| Formula | Symmetry | Theory | Remark | Energy of mixing from Pd3Sn and Ni3Sn in the Pm-3m structure [meV/atom] |
|---|---|---|---|---|
| Ni$_{2}$PdSn | No. 123 | SOGGA11 | doubtful: the cell and its end members may not have kept one structure | 6.691 |